Si: silicon with 2 B added and 3 Si removed, in charge state −2, structure 50c876 / PBEsol / energy from the start -0.29 eV